First-principles data

InGaZnO4 in the amorphous state, O atom (bonded to 2 In, 1 Ga and 1 Zn; 2.96 Å from the defect) at an O vacancy holding two H (charge +2; as one H on metal and a hydroxyl; the missing O was bonded to 3 In; nearest metals In at 2.0 Å, In at 2.1 Å, In at 2.3 Å, Zn at 3.1 Å and In at 3.2 Å) by HSE06 on r2SCAN geometries (remark: such values missed their lab check; a learned potential made the glass; the sign means little, as η is near 1) -> C_Q (e²qQ/h) of ¹⁷O -1.69 MHz
In-Ga-Zn oxide (amorphous, 2:1:1 metal atomic ratio), O atom (bonded to 2 In and 2 Zn; 3.81 Å from the defect) at interstitial H (charge +1; as a hydroxyl; nearest metals Ga at 2.4 Å, In at 2.7 Å, In at 2.8 Å, Ga at 2.9 Å and Zn at 3.0 Å) by LAK on r2SCAN geometries (remark: such values missed their lab check; a learned potential made the glass) -> C_Q (e²qQ/h) of ¹⁷O -2.46 MHz
amorphous In-Ga-Zn oxide (In:Ga:Zn = 3:1:2), O atom (bonded to 4 In; 3.70 Å from the defect) at interstitial H (charge +1; as a hydroxyl; nearest metals Ga at 2.7 Å, In at 2.8 Å, In at 2.8 Å, In at 2.8 Å and Zn at 2.9 Å) by LAK on r2SCAN geometries (remark: such values missed their lab check; a learned potential made the glass; includes a lasting rearrangement of the glass) -> C_Q (e²qQ/h) of ¹⁷O -3.11 MHz
In-Ga-Zn oxide (amorphous, 2:2:1 metal atomic ratio), O atom (bonded to 3 In and 1 Ga at 1.96 to 2.22 Å), quenched, defect-free, sample ID 7 by LAK on r2SCAN geometries (remark: such values missed their lab check; a learned potential made the glass; the sign means little, as η is near 1) -> C_Q (e²qQ/h) of ¹⁷O 1.86 MHz
In-Ga-Zn oxide (amorphous, 2:3:1 metal atomic ratio), O atom (neighbours Ga at 1.95 Å (which has 4 O), In at 2.22 Å (5 O), In at 2.25 Å (6 O), In at 2.47 Å (5 O); 3.87 Å from the defect) at interstitial H (charge -1; as H on metal; nearest metals Ga at 1.5 Å, Ga at 1.9 Å, Ga at 3.1 Å, Ga at 3.6 Å and In at 3.8 Å) by HSE06 on r2SCAN geometries (remark: such values missed their lab check; a learned potential made the glass; usually not the lowest form at this charge; includes a lasting rearrangement of the glass) -> C_Q (e²qQ/h) of ¹⁷O 2.67 MHz, asymmetry parameter η of the electric field gradient tensor 0.53
In-Ga-Zn oxide (amorphous, 4:1:1 metal atomic ratio), O atom (bonded to 2 In and 1 Zn; to 3 In and 1 Zn without the defect; 2.56 Å from the defect) at interstitial H (charge -1; as H on metal; nearest metals In at 1.8 Å, In at 2.5 Å, In at 2.9 Å, Zn at 3.3 Å and Zn at 3.5 Å) by LAK on r2SCAN geometries (remark: such values missed their lab check; a learned potential made the glass; usually not the lowest form at this charge; includes a lasting rearrangement of the glass) -> C_Q (e²qQ/h) of ¹⁷O -3.70 MHz
amorphous oxide of In and Ga in the atomic ratio 3:1, O atom (bonded to 2 In and 2 Ga at 1.91 to 2.42 Å), quenched, defect-free, sample ID 3 by r2SCAN with semicore states (remark: such values missed their lab check; a learned potential made the glass) -> C_Q (e²qQ/h) of ¹⁷O -3.23 MHz
amorphous oxide of In and Zn in the atomic ratio 2:1, O atom (bonded to 4 In; 3.04 Å from the defect) (the lower in coupling of 2 such) at an O vacancy holding two H (charge +2; as one H on metal and a hydroxyl; the missing O was bonded to 4 In; nearest metals In at 2.1 Å, In at 2.2 Å, In at 2.7 Å, In at 3.1 Å and In at 3.5 Å) by LAK on r2SCAN geometries (remark: such values missed their lab check; a learned potential made the glass) -> C_Q (e²qQ/h) of ¹⁷O -2.30 MHz
amorphous oxide of In and Ga in the atomic ratio 2:1, O atom (bonded to 3 In and 1 Ga; 2.64 Å from the defect) at an O vacancy holding two H (charge +2; as one H on metal and a hydroxyl; the missing O was bonded to 4 In; nearest metals In at 2.1 Å, In at 2.2 Å, In at 2.3 Å, In at 2.6 Å and In at 3.6 Å) by LAK on r2SCAN geometries (remark: such values missed their lab check; a learned potential made the glass) -> C_Q (e²qQ/h) of ¹⁷O 1.76 MHz
In-Ga-Zn oxide (amorphous, 1:3:2 metal atomic ratio), O atom (of a hydroxyl; neighbours Ga at 1.91 Å (which has 4 O), Ga at 1.95 Å (4 O); H at 0.993 Å; 0.99 Å from the defect) at interstitial H (charge +1; as a hydroxyl; nearest metals Ga at 2.4 Å, Ga at 2.5 Å, Ga at 2.5 Å, Ga at 2.7 Å and In at 3.2 Å) by HSE06 on r2SCAN geometries (remark: such values missed their lab check; a learned potential made the glass) -> C_Q (e²qQ/h) of ¹⁷O 6.69 MHz, asymmetry parameter η of the electric field gradient tensor 0.34
amorphous oxide of Ga and Zn in the atomic ratio 2:1, O atom (bonded to 3 Ga at 1.83 to 1.98 Å) (the lower in coupling of 2 such), quenched, defect-free, sample ID 2 by r2SCAN meta-GGA (remark: such values missed their lab check; a learned potential made the glass) -> C_Q (e²qQ/h) of ¹⁷O 4.39 MHz, asymmetry parameter η of the electric field gradient tensor 0.33
amorphous oxide of In and Zn in the atomic ratio 1:2, O atom (bonded to 1 In and 3 Zn; 3.10 Å from the defect) at an O vacancy holding two H (charge 0; as two H on metals; the missing O was bonded to 2 In and 2 Zn; nearest metals Zn at 1.9 Å, In at 2.1 Å, In at 2.2 Å, Zn at 3.0 Å and Zn at 3.3 Å) by HSE06 on r2SCAN geometries (remark: such values missed their lab check; a learned potential made the glass) -> C_Q (e²qQ/h) of ¹⁷O 2.07 MHz
In-Ga-Zn oxide (amorphous, 4:2:3 metal atomic ratio), O atom (bonded to 3 In at 2.07 to 2.14 Å), quenched, defect-free, sample ID 3 by r2SCAN with semicore states (remark: such values missed their lab check; a learned potential made the glass) -> C_Q (e²qQ/h) of ¹⁷O 3.38 MHz
In-Ga-Zn oxide (amorphous, 1:3:6 metal atomic ratio), O atom (bonded to 1 Ga and 3 Zn; 3.80 Å from the defect) at interstitial H (charge +1; as a hydroxyl; nearest metals Zn at 2.4 Å, Zn at 2.5 Å, Zn at 2.6 Å, Zn at 2.8 Å and Zn at 2.9 Å) by HSE06 on r2SCAN geometries (remark: such values missed their lab check; a learned potential made the glass; includes a lasting rearrangement of the glass; the sign means little, as η is near 1) -> C_Q (e²qQ/h) of ¹⁷O 1.91 MHz
amorphous oxide of In and Zn in the atomic ratio 1:1, O atom (bonded to 4 In; 2.52 Å from the defect) at an O vacancy (charge +2; the missing O was bonded to 4 In; nearest metals In at 2.3 Å, In at 2.3 Å, In at 2.3 Å, In at 2.5 Å and In at 3.3 Å) by LAK on r2SCAN geometries (remark: such values missed their lab check; a learned potential made the glass; the structure isn't a minimum in HSE06; includes a lasting rearrangement of the glass) -> C_Q (e²qQ/h) of ¹⁷O 2.03 MHz
In-Ga-Zn oxide (amorphous, 2:1:3 metal atomic ratio), O atom (bonded to 2 In and 1 Ga; 3.78 Å from the defect) at interstitial H (charge +1; as a hydroxyl; nearest metals Zn at 2.5 Å, In at 2.7 Å, In at 2.7 Å, In at 2.7 Å and Zn at 2.9 Å) by LAK on r2SCAN geometries (remark: such values missed their lab check; a learned potential made the glass; includes a lasting rearrangement of the glass) -> C_Q (e²qQ/h) of ¹⁷O 4.17 MHz